The (010) surface of RhSn4 in Ccce (11.5 Å film) was studied in PBEsol, where its mean density of states in a window of roughly ±0.2 eV centred on E_F equals 0.526 states/eV per atom.
Within HISS, the (101) surface of Sc3ZnAl2 in P4/mmm (12.5 Å film) is found to have a mean density of states in a window of roughly ±0.2 eV centred on E_F of 0.510 states/eV per atom.
the Sc2ZrN3 (10-10) surface in P-3m1 (t_film = 8.3 Å) was studied in r²SCAN+SOC, where its mean density of states in a window of roughly ±0.2 eV centred on E_F equals 0.355 states/eV per atom.
NbMoGe4 in C2/m was studied in HSE06, where its mean density of states in a window of roughly ±0.2 eV centred on E_F equals 0.251 states/eV per atom.
Within r²SCAN, the (101) surface of ZrCr2Al4 in I4/mmm (3.9 Å film) is found to have a mean density of states in a window of roughly ±0.2 eV centred on E_F of 0.566 states/eV per atom.
Mg3Y4Bi in R-3m was studied in r²SCAN+SOC, where its mean density of states in a window of roughly ±0.2 eV centred on E_F equals 0.707 states/eV per atom.
the Ti2MoCu (110) surface in Fm-3m (t_film = 8.7 Å) was studied in LDA, where its mean density of states in a window of roughly ±0.2 eV centred on E_F equals 1.030 states/eV per atom.
the MnFe3PtPd (110) surface in Pmm2 (t_film = 6.4 Å) was studied in HSE06, where its mean density of states in a window of roughly ±0.2 eV centred on E_F equals 0.330 states/eV per atom, its spin polarization around the Fermi energy equals -26.28 % and its largest on-site spin moment equals 4.282 μ_B.
Ni7Zn3 in C2/m was studied in LDA, where its mean density of states in a window of roughly ±0.2 eV centred on E_F equals 0.977 states/eV per atom, its spin polarization around the Fermi energy equals -36.74 % and its largest on-site spin moment equals 0.297 μ_B.
Within LDA, the cobalt diselenide (001) surface in Fd-3m (t_film = 11.9 Å) is found to have a mean density of states in a window of roughly ±0.2 eV centred on E_F of 0.704 states/eV per atom.
Within HSE06, a (100)-oriented film of Sc3SiN (thickness t ≈ 9 Å (ordered-cell indices)) is found to have a mean density of states in a window of roughly ±0.2 eV centred on E_F of 0.613 states/eV per atom.
the Ag4Cu (001) surface in Cmcm (t_film = 4.0 Å) was studied in SOGGA (remark: doubtful: the k-mesh, or the interpolation on it, may be too coarse), where its mean density of states in a window of roughly ±0.2 eV centred on E_F equals 0.385 states/eV per atom.
Within r²SCAN, the W2Rh3Zn (110) surface in P4/mmm (t_film = 5.9 Å) is found to have a mean density of states in a window of roughly ±0.2 eV centred on E_F of 0.750 states/eV per atom.
Within r²SCAN+SOC, the LaYBC2 (100) surface in I4mm (t_film = 7.5 Å) is found to have a mean density of states in a window of roughly ±0.2 eV centred on E_F of 0.430 states/eV per atom.
the Ca3Hf2TaN6 (100) surface in C2/m (t_film = 6.9 Å) was studied in r²SCAN, where its mean density of states in a window of roughly ±0.2 eV centred on E_F equals 0.216 states/eV per atom.
the NbV4Mn5 (110) surface in P4/mmm (t_film = 6.1 Å) was studied in PBEsol (remark: doubtful), where its mean density of states in a window of roughly ±0.2 eV centred on E_F equals 1.014 states/eV per atom, its spin polarization around the Fermi energy equals -25.17 % and its largest on-site spin moment equals 1.606 μ_B.
A (110)-oriented film of Mg2YAg (thickness ~7 Å, Cd replacing the outermost Mg atoms) was studied in HSE06, where its mean density of states in a window of roughly ±0.2 eV centred on E_F equals 0.553 states/eV per atom.
ScHfCu in I4mm was studied in PBEsol, where its mean density of states in a window of roughly ±0.2 eV centred on E_F equals 1.339 states/eV per atom, its mean Fermi velocity ⟨v_F⟩ equals 2.200 10⁵ m/s, its VRH shear modulus G equals 42.52 GPa, its VRH Young's modulus equals 111.2 GPa, its second-order elastic constant C11 equals 149.8 GPa and its second-order elastic constant C12 equals 56.12 GPa.
the Mg3Sc4Ru (110) surface in P4/mmm (t_film = 9.1 Å) was studied in r²SCAN, where its mean density of states in a window of roughly ±0.2 eV centred on E_F equals 0.990 states/eV per atom.
Within BLYP, the (001) surface of LaZrCu in Cmcm (12.3 Å film) is found to have a mean density of states in a window of roughly ±0.2 eV centred on E_F of 1.193 states/eV per atom.
Within r²SCAN+rVV10, MgMnCu2S4 in I-42m is found to have a mean density of states in a window of roughly ±0.2 eV centred on E_F of 0.357 states/eV per atom, a spin polarization around the Fermi energy of 98.11 % and a largest on-site spin moment of 3.752 μ_B.
Within PBEsol+D3(BJ), the In2Al (001) surface in C2/c (t_film = 6.7 Å) is found to have a mean density of states in a window of roughly ±0.2 eV centred on E_F of 0.448 states/eV per atom.
A (100) film of Ag4Zn5 (about 8 Å thick ({110} on the underlying cubic axes), with Cu for the outermost Ag) was studied in PBEsol, where its mean density of states in a window of roughly ±0.2 eV centred on E_F equals 0.305 states/eV per atom.
The (111) surface of Ti3In in Pm-3m (9.5 Å film) was studied in PBEsol, where its mean density of states in a window of roughly ±0.2 eV centred on E_F equals 1.642 states/eV per atom.
the FeNi5 (010) surface in Cmmm (t_film = 5.2 Å) was studied in r²SCAN (remark: doubtful), where its mean density of states in a window of roughly ±0.2 eV centred on E_F equals 0.865 states/eV per atom and its spin polarization around the Fermi energy equals -71.46 %.
Within vdW-DF, the Hf6Sb2As (10-10) surface in P-62m (t_film = 6.5 Å) is found to have a mean density of states in a window of roughly ±0.2 eV centred on E_F of 0.864 states/eV per atom.
the BaMgAgGe2 (100) surface in I-4m2 (t_film = 9.0 Å) was studied in r²SCAN+SOC, where its mean density of states in a window of roughly ±0.2 eV centred on E_F equals 0.406 states/eV per atom.
Within PBEsol, Ru2Co in P-3m1 is found to have a mean density of states in a window of roughly ±0.2 eV centred on E_F of 1.354 states/eV per atom, a mean Fermi velocity ⟨v_F⟩ of 3.942 10⁵ m/s, a spin polarization around the Fermi energy of -0.18 % and a largest on-site spin moment of 0.885 μ_B.
the Au3Sn2Ge2 (001) surface in C2/m (t_film = 18.7 Å) was studied in vdW-DF3-opt2, where its mean density of states in a window of roughly ±0.2 eV centred on E_F equals 0.388 states/eV per atom.
Within HSE06, the (101) surface of Mn3B2 in P4/mbm (5.1 Å film) is found to have a mean density of states in a window of roughly ±0.2 eV centred on E_F of 0.223 states/eV per atom, a spin polarization around the Fermi energy of 18.49 % and a largest on-site spin moment of 3.661 μ_B.
A nanosheet of Co2AsTe2 in P6_3/mmc (3-layer) was studied in rVV10, where its mean density of states in a window of roughly ±0.2 eV centred on E_F equals 0.565 states/eV per atom.
TaMo2S6 in Cm was studied in HISS, where its mean density of states in a window of roughly ±0.2 eV centred on E_F equals 0.194 states/eV per atom.